{"formula": "Au", "sg": "Fm-3m", "case": "free-standing 2.05 nm diameter [110] nanowire, 55 atoms per repeat, 300 K, current along the wire", "xc": "r2SCAN", "remark": "not checked against measurements", "ballistic conductance for a Fermi level shift of -0.2 eV [G₀]": 37.4, "ballistic conductance for a Fermi level shift of -0.1 eV [G₀]": 36.7, "ballistic conductance for a Fermi level shift of +0.1 eV [G₀]": 37.5, "ballistic conductance for a Fermi level shift of +0.2 eV [G₀]": 38.1}
{"formula": "Al3Os2", "sg": "I4/mmm, no. 139", "case": "freestanding NW (wire axis ∥ [110], D = 1.18 nm), 35 atoms per repeat, as Al21Os14, 300 K, current along the wire", "xc": "PBEsol on rescaled r2SCAN geometries", "remark": "not checked against measurements; partly reconstructed from the ideal cut; its moments gain little, and may vanish with more k-points", "ballistic conductance G_b [G₀]": 4.57, "ballistic conductance per unit cross-sectional area [×10¹⁵ S/m²]": 0.326, "ballistic conductance per unit area normalised by its bulk value": 0.562, "CRTA conductivity divided by the bulk value at identical τ": 0.225, "relative contribution of the majority spin channel to the total ballistic conductance [%]": 54}
{"formula": "ZrSi2", "sg": "Cmcm", "case": "free-standing 0.42 nm diameter [100] nanowire, 3 atoms per repeat, as ZrSi2, 300 K, current along the wire", "xc": "r2SCAN", "remark": "not checked against measurements; magnetic here, unlike the bulk, perhaps spuriously; another spin state competes", "ballistic conductance for a Fermi level shift of -0.2 eV [G₀]": 0.978, "ballistic conductance for a Fermi level shift of -0.1 eV [G₀]": 1.07, "ballistic conductance for a Fermi level shift of +0.1 eV [G₀]": 0.920, "ballistic conductance for a Fermi level shift of +0.2 eV [G₀]": 0.587}
{"formula": "Ag", "sg": "Fm-3m", "case": "free-standing 2.29 nm diameter [110] nanowire, 69 atoms per repeat, 300 K, current along the wire", "xc": "PBEsol on rescaled r2SCAN geometries", "remark": "not checked against measurements", "ballistic conductance for a Fermi level shift of -0.2 eV [G₀]": 44.9, "ballistic conductance for a Fermi level shift of -0.1 eV [G₀]": 45.8, "ballistic conductance for a Fermi level shift of +0.1 eV [G₀]": 47.6, "ballistic conductance for a Fermi level shift of +0.2 eV [G₀]": 47.1}
{"formula": "TaC", "sg": "Fm-3m, no. 225", "case": "freestanding NW (wire axis ∥ [110], D = 1.04 nm), 24 atoms per repeat, as Ta12C12, 300 K, current along the wire", "xc": "PBEsol + non-self-consistent spin-orbit coupling on rescaled r2SCAN geometries", "remark": "not checked against measurements", "ballistic conductance for a Fermi level shift of -0.2 eV [G₀]": 6.97, "ballistic conductance for a Fermi level shift of -0.1 eV [G₀]": 5.96, "ballistic conductance for a Fermi level shift of +0.1 eV [G₀]": 4.58, "ballistic conductance for a Fermi level shift of +0.2 eV [G₀]": 5.09}
{"formula": "OsSi", "sg": "Pm-3m", "case": "free-standing 1.15 nm diameter [100] nanowire, 24 atoms per repeat, as Os12Si12, 300 K, current along the wire", "xc": "r2SCAN", "remark": "not checked against measurements; magnetic here, unlike the bulk, perhaps spuriously; another spin state competes; another spin state is nearly tied, and may conduct very differently", "ballistic conductance for a Fermi level shift of -0.2 eV [G₀]": 10.1, "ballistic conductance for a Fermi level shift of -0.1 eV [G₀]": 10.7, "ballistic conductance for a Fermi level shift of +0.1 eV [G₀]": 10.7, "ballistic conductance for a Fermi level shift of +0.2 eV [G₀]": 10.6}
{"formula": "HfAl3", "sg": "I4/mmm, no. 139", "case": "freestanding NW (wire axis ∥ [100], D = 1.15 nm), D022 structure, 24 atoms per repeat, as Al18Hf6, 300 K, current along the wire", "xc": "RPBE on rescaled r2SCAN geometries", "remark": "not checked against measurements; partly reconstructed from the ideal cut", "ballistic conductance for a Fermi level shift of -0.2 eV [G₀]": 3.88, "ballistic conductance for a Fermi level shift of -0.1 eV [G₀]": 4.41, "ballistic conductance for a Fermi level shift of +0.1 eV [G₀]": 6.79, "ballistic conductance for a Fermi level shift of +0.2 eV [G₀]": 4.71}
{"formula": "TaN", "sg": "P-6m2, no. 187", "case": "freestanding NW (wire axis ∥ [2-1-10], D = 1.56 nm), 52 atoms per repeat, as Ta26N26, 300 K, current along the wire", "xc": "r2SCAN", "remark": "not checked against measurements; magnetic here, unlike the bulk, perhaps spuriously; another spin state competes", "ballistic conductance for a Fermi level shift of -0.2 eV [G₀]": 10.5, "ballistic conductance for a Fermi level shift of -0.1 eV [G₀]": 9.56, "ballistic conductance for a Fermi level shift of +0.1 eV [G₀]": 9.32, "ballistic conductance for a Fermi level shift of +0.2 eV [G₀]": 9.76}
{"formula": "Re", "sg": "P6_3/mmc, no. 194", "case": "freestanding NW (wire axis ∥ [2-1-10], D = 0.64 nm), 6 atoms per repeat, 300 K, current along the wire", "xc": "PBEsol + non-self-consistent spin-orbit coupling on rescaled r2SCAN geometries", "remark": "not checked against measurements", "ballistic conductance G_b [G₀]": 5.60, "ballistic conductance per unit cross-sectional area [×10¹⁵ S/m²]": 1.37, "ballistic conductance per unit area normalised by its bulk value": 1.41, "CRTA conductivity divided by the bulk value at identical τ": 1.29}
{"formula": "HfN", "sg": "Fm-3m, no. 225", "case": "freestanding NW (wire axis ∥ [110], D = 0.43 nm), 4 atoms per repeat, as Hf2N2, 300 K, current along the wire", "xc": "PBEsol on rescaled r2SCAN geometries", "remark": "not checked against measurements; another spin state competes", "ballistic conductance for a Fermi level shift of -0.2 eV [G₀]": 0.466, "ballistic conductance for a Fermi level shift of -0.1 eV [G₀]": 0.0128, "ballistic conductance for a Fermi level shift of +0.1 eV [G₀]": 0.0121, "ballistic conductance for a Fermi level shift of +0.2 eV [G₀]": 0.370}
{"formula": "Mo3Si", "sg": "Pm-3n, no. 223", "case": "freestanding NW (wire axis ∥ [110], D = 0.87 nm), 28 atoms per repeat, as Mo21Si7, 300 K, current along the wire", "xc": "PBEsol on rescaled r2SCAN geometries", "remark": "not checked against measurements", "ballistic conductance for a Fermi level shift of -0.2 eV [G₀]": 2.35, "ballistic conductance for a Fermi level shift of -0.1 eV [G₀]": 2.99, "ballistic conductance for a Fermi level shift of +0.1 eV [G₀]": 3.11, "ballistic conductance for a Fermi level shift of +0.2 eV [G₀]": 2.62}
{"formula": "Al3Pd2", "sg": "P-3m1, no. 164", "case": "freestanding NW (wire axis ∥ [2-1-10], D = 0.49 nm), 5 atoms per repeat, as Al3Pd2, 300 K, current along the wire", "xc": "PBEsol on rescaled r2SCAN geometries", "remark": "not checked against measurements; partly reconstructed from the ideal cut", "ballistic conductance for a Fermi level shift of -0.2 eV [G₀]": 2.94, "ballistic conductance for a Fermi level shift of -0.1 eV [G₀]": 3.00, "ballistic conductance for a Fermi level shift of +0.1 eV [G₀]": 2.99, "ballistic conductance for a Fermi level shift of +0.2 eV [G₀]": 2.91}
{"formula": "Ta2Si", "sg": "I4/mcm", "case": "free-standing 0.63 nm diameter [100] nanowire, 12 atoms per repeat, as Ta8Si4, 300 K, current along the wire", "xc": "r2SCAN", "remark": "not checked against measurements; magnetic here, unlike the bulk, perhaps spuriously", "ballistic conductance for a Fermi level shift of -0.2 eV [G₀]": 1.44, "ballistic conductance for a Fermi level shift of -0.1 eV [G₀]": 1.81, "ballistic conductance for a Fermi level shift of +0.1 eV [G₀]": 1.57, "ballistic conductance for a Fermi level shift of +0.2 eV [G₀]": 1.31}
{"formula": "AlTi", "sg": "P4/mmm, no. 123", "case": "freestanding NW (wire axis ∥ [001], D = 1.27 nm), indices of the four-atom cell, 32 atoms per repeat, as Al16Ti16, 300 K, current along the wire", "xc": "RPBE on rescaled r2SCAN geometries", "remark": "not checked against measurements", "ballistic conductance G_b [G₀]": 8.01, "ballistic conductance per unit cross-sectional area [×10¹⁵ S/m²]": 0.480, "ballistic conductance per unit area normalised by its bulk value": 0.670, "CRTA conductivity divided by the bulk value at identical τ": 0.411, "relative contribution of the majority spin channel to the total ballistic conductance [%]": 49}
{"formula": "NbSi2", "sg": "P6_222, no. 180", "case": "freestanding NW (wire axis ∥ [0001], D = 0.48 nm), 8 atoms per repeat, as Nb3Si5, 300 K, current along the wire", "xc": "RPBE on rescaled r2SCAN geometries", "remark": "not checked against measurements; partly reconstructed from the ideal cut; very sensitive to the Fermi level", "ballistic conductance G_b [G₀]": 1.02, "ballistic conductance per unit cross-sectional area [×10¹⁵ S/m²]": 0.438, "ballistic conductance per unit area normalised by its bulk value": 1.29, "CRTA conductivity divided by the bulk value at identical τ": 0.789}
{"formula": "TaSi2", "sg": "P6_222, no. 180", "case": "freestanding NW (wire axis ∥ [2-1-10], D = 0.59 nm), 9 atoms per repeat, as Ta3Si6, 300 K, current along the wire", "xc": "PBEsol on rescaled r2SCAN geometries", "remark": "not checked against measurements; partly reconstructed from the ideal cut", "ballistic conductance G_b [G₀]": 1.01, "ballistic conductance per unit cross-sectional area [×10¹⁵ S/m²]": 0.290, "ballistic conductance per unit area normalised by its bulk value": 0.776, "CRTA conductivity divided by the bulk value at identical τ": 1.00}
{"formula": "Ti", "sg": "P63/mmc", "case": "free-standing 0.47 nm diameter [2-1-10] nanowire, 3 atoms per repeat, 300 K, current along the wire", "xc": "RPBE on rescaled r2SCAN geometries", "remark": "not checked against measurements", "ballistic conductance for a Fermi level shift of -0.2 eV [G₀]": 2.90, "ballistic conductance for a Fermi level shift of -0.1 eV [G₀]": 2.52, "ballistic conductance for a Fermi level shift of +0.1 eV [G₀]": 3.29, "ballistic conductance for a Fermi level shift of +0.2 eV [G₀]": 3.58}
{"formula": "Al2Pt", "sg": "Fm-3m, no. 225", "case": "freestanding NW (wire axis ∥ [110], D = 1.46 nm), 41 atoms per repeat, as Al27Pt14, 300 K, current along the wire", "xc": "r2SCAN", "remark": "not checked against measurements", "ballistic conductance G_b [G₀]": 9.06, "ballistic conductance per unit cross-sectional area [×10¹⁵ S/m²]": 0.417, "ballistic conductance per unit area normalised by its bulk value": 0.469, "CRTA conductivity divided by the bulk value at identical τ": 0.305}
{"formula": "Al3Ni2", "sg": "P-3m1, no. 164", "case": "freestanding NW (wire axis ∥ [2-1-10], D = 0.46 nm), 5 atoms per repeat, as Al3Ni2, 300 K, current along the wire", "xc": "RPBE on rescaled r2SCAN geometries", "remark": "not checked against measurements", "ballistic conductance for a Fermi level shift of -0.2 eV [G₀]": 2.96, "ballistic conductance for a Fermi level shift of -0.1 eV [G₀]": 3.00, "ballistic conductance for a Fermi level shift of +0.1 eV [G₀]": 2.99, "ballistic conductance for a Fermi level shift of +0.2 eV [G₀]": 3.03}
{"formula": "Ta", "sg": "Im-3m, no. 229", "case": "freestanding NW (wire axis ∥ [110], D = 1.54 nm), 48 atoms per repeat, 300 K, current along the wire", "xc": "PBEsol on rescaled r2SCAN geometries", "remark": "not checked against measurements; functionals differ widely on its moments", "ballistic conductance G_b [G₀]": 12.9, "ballistic conductance per unit cross-sectional area [×10¹⁵ S/m²]": 0.547, "ballistic conductance per unit area normalised by its bulk value": 0.305, "CRTA conductivity divided by the bulk value at identical τ": 0.101}
{"formula": "PdSi", "sg": "Pnma, no. 62", "case": "freestanding NW (wire axis ∥ [100], D = 0.45 nm), 6 atoms per repeat, as Pd3Si3, 300 K, current along the wire", "xc": "r2SCAN", "remark": "not checked against measurements; partly reconstructed from the ideal cut; gapped, so only thermal carriers conduct and the value is very unsure", "ballistic conductance G_b [G₀]": 0.0008, "ballistic conductance per unit cross-sectional area [×10¹⁵ S/m²]": 0.0004, "ballistic conductance per unit area normalised by its bulk value": 0.0006, "CRTA conductivity divided by the bulk value at identical τ": 0.0001}
{"formula": "AlOs", "sg": "Pm-3m, no. 221", "case": "freestanding NW (wire axis ∥ [111], D = 0.81 nm), 20 atoms per repeat, as Al10Os10, 300 K, current along the wire", "xc": "RPBE on rescaled r2SCAN geometries", "remark": "not checked against measurements; partly reconstructed from the ideal cut; functionals differ widely on its moments", "ballistic conductance for a Fermi level shift of -0.2 eV [G₀]": 4.10, "ballistic conductance for a Fermi level shift of -0.1 eV [G₀]": 4.63, "ballistic conductance for a Fermi level shift of +0.1 eV [G₀]": 4.03, "ballistic conductance for a Fermi level shift of +0.2 eV [G₀]": 3.65}